DFT results

Q: What does DD-PBE0 on HSE06 geometries give for Cu on Zr's site in monoclinic ZrO2 in P21/c (charge 0, spin 1/2, about C1 symmetry, nucleus: O with 3 Zr at 2.08 to 2.18 Å and 1 O at 2.38 Å, 2.38 Å from the atom with the most spin)?
A: The ¹⁷O Fermi contact term is -32.0 MHz, the ¹⁷O anisotropic HFCC A_aniso (A∥ = A_iso + 2A_aniso) is -30.0 MHz, the ¹⁷O NQCC is -2.43 MHz and the N↑ − N↓ in the atom's Voronoi cell is 0.178 electrons.

Q: What does r2SCAN on HSE06 geometries give for a vacancy–fluorine defect pair (V_Ga–F_O) in beta-Ga2O3 (charge +1, spin 3/2, on the Ga site with 4 O at a mean 1.84 Å and the O site with 3 Ga at a mean 1.91 Å, about Cs symmetry, nucleus: O with 3 Ga at 1.85 to 1.96 Å, 2.53 Å from the atom with the most spin, mean of 2 alike) (remark: the ground state is unsure; in a test radical the isotropic part was over 25% off the all-electron value)?
A: The ¹⁷O Fermi contact term is -9.73 MHz and the ¹⁷O anisotropic HFCC A_aniso (A∥ = A_iso + 2A_aniso) is -6.68 MHz.

Q: What does r2SCAN on HSE06 geometries give for a phosphorus dopant on an oxygen site (P_O) in quartz (SiO2) in #154 (charge 0, spin 1/2, about C1 symmetry, nucleus: O with 2 Si at 1.61 to 1.62 Å, 3.35 Å from the atom with the most spin) (remark: in a test radical the isotropic part was over 25% off the all-electron value)?
A: The ¹⁷O Fermi contact term is -11.3 MHz and the ¹⁷O anisotropic HFCC A_aniso (A∥ = A_iso + 2A_aniso) is -1.92 MHz.

Q: What does HSE06 give for a vacancy–nitrogen defect pair (V_O–N_O) in rutile GeO2 in #136 (charge +2, spin 1/2, about C2v symmetry, nucleus: O with 3 Ge at 1.87 to 1.90 Å, 5.15 Å from the atom with the most spin, mean of 4 alike)?
A: The ¹⁷O Fermi contact term is -0.54 MHz, the ¹⁷O anisotropic HFCC A_aniso (A∥ = A_iso + 2A_aniso) is -0.38 MHz, the ¹⁷O NQCC is 8.03 MHz, the quadrupolar asymmetry parameter ηQ is 0.11, the N↑ − N↓ in the atom's Voronoi cell is 0.002 electrons and the site-projected net spin of p character (PAW sphere) is 0.001 electrons.

Q: What does HSE06 give for a vacancy on the oxygen sublattice (V_O) in rutile (TiO2) (charge 0, spin 1, about C1 symmetry, nucleus: O with 3 Ti at 1.87 to 2.03 Å, 2.03 Å from the atom with the most spin, the higher in isotropic coupling's size of 2 such)?
A: The ¹⁷O Fermi contact term is 3.00 MHz, the ¹⁷O anisotropic HFCC A_aniso (A∥ = A_iso + 2A_aniso) is -1.35 MHz, the ¹⁷O NQCC is 1.37 MHz, the quadrupolar asymmetry parameter ηQ is 0.85, the N↑ − N↓ in the atom's Voronoi cell is 0.014 electrons and the net s-electron spin within the atom's projector augmented-wave sphere is -0.001 electrons.

Q: What does DD-PBE0 on HSE06 geometries give for a vacancy on the aluminum sublattice (V_Al) in α-Al2O3 (charge +3, spin 2, about C1 symmetry, nucleus: O with 1 O at 1.49 Å and 2 Al at 2.08 to 2.15 Å, 2.67 Å from the atom with the most spin) (remark: a lower, rearranged state exists; the state is in doubt; the ground state is unsure)?
A: The ¹⁷O Fermi contact term is -4.87 MHz, the ¹⁷O anisotropic HFCC A_aniso (A∥ = A_iso + 2A_aniso) is 1.42 MHz, the ¹⁷O NQCC is -21.1 MHz and the N↑ − N↓ in the atom's Voronoi cell is 0.059 electrons.

Q: What does DD-PBE0 on HSE06 geometries give for a ruthenium dopant on a zinc site (Ru_Zn) in ZnO (charge +3, spin 1/2, about Cs symmetry, nucleus: O with 1 Ru at 2.01 Å and 3 Zn at 2.06 to 2.08 Å, 2.01 Å from the atom with the most spin)?
A: The ¹⁷O Fermi contact term is -3.81 MHz, the ¹⁷O anisotropic HFCC A_aniso (A∥ = A_iso + 2A_aniso) is -9.51 MHz, the ¹⁷O NQCC is -3.92 MHz and the N↑ − N↓ in the atom's Voronoi cell is 0.049 electrons.

Q: What does PBEsol on HSE06 geometries give for a niobium dopant on a hafnium site (Nb_Hf) in monoclinic HfO2 (charge -1, spin 1, about C1 symmetry, nucleus: O with 3 Hf at 2.13 to 2.21 Å and 1 Nb at 2.22 Å, 2.22 Å from the atom with the most spin)?
A: The ¹⁷O Fermi contact term is 2.17 MHz, the ¹⁷O anisotropic HFCC A_aniso (A∥ = A_iso + 2A_aniso) is -1.80 MHz, the ¹⁷O NQCC is -0.83 MHz and the N↑ − N↓ in the atom's Voronoi cell is 0.067 electrons.

Task: estimate the DD-PBE0 on HSE06 geometries result for antisite zinc on the indium sublattice (Zn_In) in InGaZnO4 in #10 (Ga and Zn ordered in rows, charge +1, spin 1, on the In site with 6 O at a mean 2.19 Å, about Cs symmetry, nucleus: O with 2 Zn at 2.04 to 2.05 Å and 2 In at 2.16 to 2.22 Å, 2.61 Å from the atom with the most spin, mean of 2 alike).
Answer: ¹⁷O Fermi contact term -12.1 MHz, ¹⁷O anisotropic HFCC A_aniso (A∥ = A_iso + 2A_aniso) -24.9 MHz, ¹⁷O NQCC -5.84 MHz and N↑ − N↓ in the atom's Voronoi cell 0.314 electrons

Q: What does HSE06 give for a gallium dopant on a hafnium site (Ga_Hf) in ordered Hf0.5Zr0.5O2 in #7 (polar orthorhombic phase, Hf and Zr in alternate (001) planes, charge 0, spin 1/2, about C1 symmetry, nucleus: O with 2 Hf at 2.02 to 2.23 Å and 1 Zr at 2.17 Å, 2.61 Å from the atom with the most spin) (remark: a lower, rearranged state exists)?
A: The ¹⁷O Fermi contact term is -13.9 MHz, the ¹⁷O anisotropic HFCC A_aniso (A∥ = A_iso + 2A_aniso) is -13.0 MHz, the ¹⁷O NQCC is 1.86 MHz, the quadrupolar asymmetry parameter ηQ is 0.71, the N↑ − N↓ in the atom's Voronoi cell is 0.074 electrons and the net s-electron spin within the atom's projector augmented-wave sphere is 0.002 electrons.

Task: estimate the PBEsol on HSE06 geometries result for a nitrogen interstitial defect (N_i) in bixbyite In2O3 (charge 0, spin 1/2, about C1 symmetry, nucleus: O with 4 In at 2.14 to 2.25 Å, 2.78 Å from the atom with the most spin).
Answer: ¹⁷O Fermi contact term -8.16 MHz, ¹⁷O anisotropic HFCC A_aniso (A∥ = A_iso + 2A_aniso) -4.09 MHz, ¹⁷O NQCC 2.11 MHz and N↑ − N↓ in the atom's Voronoi cell 0.025 electrons

Q: What does HSE06 give for a vacancy on the silicon sublattice (V_Si) in ZrSiO4 in #141 (charge -1, spin 1/2, about C1 symmetry, nucleus: O with 1 O at 1.31 Å, part of the defect and with the most spin) (remark: the state is in doubt)?
A: The ¹⁷O Fermi contact term is -58.3 MHz, the ¹⁷O anisotropic HFCC A_aniso (A∥ = A_iso + 2A_aniso) is -115 MHz, the ¹⁷O NQCC is 18.9 MHz, the quadrupolar asymmetry parameter ηQ is 0.56, the N↑ − N↓ in the atom's Voronoi cell is 0.668 electrons and the net s-electron spin within the atom's projector augmented-wave sphere is 0.012 electrons.

Q: What does HSE06 give for a vacancy–nitrogen defect pair (V_O–N_O) in rutile SnO2 in #136 (charge +2, spin 1/2, about C2v symmetry, nucleus: O with 3 Sn at 2.04 to 2.07 Å, 3.45 Å from the atom with the most spin, mean of 2 alike)?
A: The ¹⁷O Fermi contact term is 0.24 MHz, the ¹⁷O anisotropic HFCC A_aniso (A∥ = A_iso + 2A_aniso) is -0.73 MHz, the ¹⁷O NQCC is 6.51 MHz, the quadrupolar asymmetry parameter ηQ is 0.18, the N↑ − N↓ in the atom's Voronoi cell is 0.003 electrons and the site-projected net spin of p character (PAW sphere) is 0.002 electrons.